Simulation summary

Compound  Symmetry  Theory  Result
NbBC  P-6m2  PET-OMAD-S (machine-learned potential)  G_VRH 169.6 GPa; modulus of elasticity (Hill average) 425.2 GPa; highest Gamma-point phonon wavenumber of the calculated cell 898.6 cm⁻¹; ν (Hill average) 0.254; polycrystalline P-wave velocity 8.534 km/s; polycrystalline transverse sound velocity 4.902 km/s
ordered Ta0.75Nb0.25Ir2  P1  PET-OMat-S (machine-learned potential)  G_VRH 141.3 GPa; modulus of elasticity (Hill average) 362.9 GPa; highest Gamma-point phonon wavenumber of the calculated cell 211.8 cm⁻¹; formation energy referenced to the C2/m phases of TaIr2 and NbIr2 -0.207 meV/atom; ν (Hill average) 0.284; polycrystalline P-wave velocity 4.928 km/s
Zn2Cu3Mg  P63/mmc  PET-OMat-S (machine-learned potential)  G_VRH 35.52 GPa; modulus of elasticity (Hill average) 93.91 GPa; C11 162.3 GPa; C12 82.77 GPa; C13 53.31 GPa; C33 112.1 GPa
Fe6Ga2B  P-62m  GGA-PBEsol  G_VRH 80.47 GPa; modulus of elasticity (Hill average) 207.3 GPa; C11 266.0 GPa; C12 123.1 GPa; C13 121.6 GPa; C33 210.5 GPa